{"formula": "Cu2Zr", "sg": "#11", "case": "on the lattice of ZrGe2", "xc": "MACE-MPA-0 (machine-learned potential)", "remark": "without LO-TO splitting", "maximum zone-center phonon frequency (no LO-TO splitting) [1/cm]": 211}
{"formula": "Sc2MnAuC", "sg": "P4/mmm", "case": "at 4 GPa", "xc": "r2SCAN", "remark": "not the ground state", "volumetric change [%]": -3.096}
{"formula": "Al3Ru4Mo", "sg": "#123", "xc": "PBEsol", "softest optical mode frequency at q = 0 (negative if unstable) [1/cm]": 141.2}
{"formula": "ordered MgSn0.5Ge0.5As2", "sg": "#82", "xc": "PBEsol", "remark": "without LO-TO splitting", "maximum zone-center phonon frequency (no LO-TO splitting) [1/cm]": 291}
{"formula": "PbSnMg2S2Se2", "sg": "#8", "case": "+2% uniaxial strain along [001]", "xc": "HSE06", "calculated smallest direct gap [eV]": 1.913}
{"formula": "CaMn2P2", "sg": "P-3m1", "xc": "PBEsol", "E_form [eV per atom]": -0.72}
{"formula": "Ga2BP3", "sg": "#44", "xc": "HSE06", "calculated smallest direct gap [eV]": 1.923, "directional harmonic mean hole mass ⟨1/mh*⟩⁻¹ [mₑ]": 0.256}
{"formula": "PtSrP", "sg": "#187", "xc": "r2SCAN", "cell length a [angstrom]": 4.097, "c lattice constant [angstrom]": 4.543, "density [g/cm^3]": 7.888, "average distance from each atom to its closest neighbor [angstrom]": 2.670}
{"formula": "Zn3PdCu2", "sg": "#123", "xc": "optPBE-vdW", "cell volume per atom [A^3/atom]": 13.8}
{"formula": "Li5PO", "sg": "#123", "xc": "PBEsol+D3(BJ)", "remark": "doubtful: it includes the strain energy of another functional's geometry", "E_form [eV per atom]": -1.14}
{"formula": "NiCuSb", "sg": "#129", "xc": "r2SCAN", "cell volume per atom [A^3/atom]": 15.4}
{"formula": "ScNaRb2Cl6", "sg": "#225", "case": "on the lattice of Rb2NaAlCl6", "xc": "r2SCAN", "remark": "doubtful: two programs disagree under PBEsol", "optical transition energy (median) [eV]": 10.36}
{"formula": "CdPbSe2", "sg": "Pmc21", "xc": "PBEsol", "softest optical mode frequency at q = 0 (negative if unstable) [1/cm]": 13.23, "mean clamped-ion dielectric constant": 8.271, "orientationally averaged refractive index in the long-wavelength limit": 2.876}
{"formula": "Pd2FeAu", "sg": "P4/mmm", "xc": "PET-OMat-S (machine-learned potential)", "remark": "without LO-TO splitting", "maximum zone-center phonon frequency (no LO-TO splitting) [1/cm]": 236}
{"formula": "Ga2InBSb4", "sg": "#6", "xc": "rMS-RPBEl", "DOS near EF (about ±0.2 eV) [states/eV per atom]": 0.051}
{"formula": "FeSb2", "sg": "I4/mcm", "xc": "MACE-MPA-0 (machine-learned potential)", "softest optical mode frequency at q = 0 (negative if unstable) [1/cm]": -47.03}
{"formula": "Si2CGe", "sg": "#25", "case": "-0.75% uniaxial strain along [010]", "xc": "PET-MAD-S 1.6 (machine-learned potential)", "cell volume per atom [A^3/atom]": 15.4}
{"formula": "LaCuGa2Al", "sg": "I-4m2", "xc": "PBEsol", "elastic stiffness c33 [GPa]": 143.9, "elastic stiffness c44 [GPa]": 61.73, "intraband plasma frequency ωp (isotropic average) [eV]": 4.117, "unscreened plasma energy in the basal plane [eV]": 4.462, "Drude plasma energy ħω_p along the c axis [eV]": 3.321, "orientation-averaged ρλ product [10⁻¹⁶ Ω m²]": 20.28}
{"formula": "D022 Al3Ti", "xc": "PBEsol", "intrinsic resistivity at 300 K [μΩ cm]": 9.9, "experimental value": "Al3Ti (I4/mmm): resistivity = 20 μΩ cm (film, approximate value)"}
{"formula": "IrCu4Al3", "sg": "P3m1", "xc": "WC", "DOS near EF (about ±0.2 eV) [states/eV per atom]": 0.350}
{"formula": "CuIrZr", "sg": "#63", "case": "at 20 GPa", "xc": "HSE06", "calculated VBM–CBM gap [eV]": 0.00}
{"formula": "Au2RhTa", "sg": "#123", "xc": "SCAN", "DOS near EF (about ±0.2 eV) [states/eV per atom]": 1.066, "average band velocity magnitude at EF [10⁵ m/s]": 2.907}
{"formula": "MoZrHfN3", "sg": "#187", "xc": "r²SCAN+SOC", "E_form [eV per atom]": -1.24}
{"formula": "In2Al2AsBi3", "sg": "#160", "xc": "PBEsol", "remark": "doubtful: two programs disagree under PBEsol; metallic, and in good metals electrons carry most of the heat; the lattice part leaves out scattering by electrons, so may be too high", "mean phonon thermal conductivity κph at a temperature of 300 K [W/(m·K)]": 3.137, "in-plane (⊥ c) lattice thermal conductivity at 300 K [W/(m·K)]": 3.883, "Tr(κL)/3 at 300 K with zero isotopic mass variance [W/(m·K)]": 3.138}